rutile germanium(IV) oxide in P4_2/mnm, point defect Pt_Ge, charge +1, spin 1/2, about D2h symmetry, nucleus: Ge with 6 O at 1.85 to 1.92 Å, 3.48 Å from the atom with the most spin, mean of 4 alike by PBEsol on HSE06 geometries -> CQ(⁷³Ge) 14.1 MHz, N↑ − N↓ in the atom's Voronoi cell -0.001 electrons